rev-vdW-DF2 run on CH3 adsorbed on Ru(0001) precovered with 2.9 PF3 per nm², 1.02 nm² cell finished: d_min(C–Ru), adsorbate C to surface Ru = 2.29 Å, longest carbon-hydrogen bond length in the adsorbate = 1.13 Å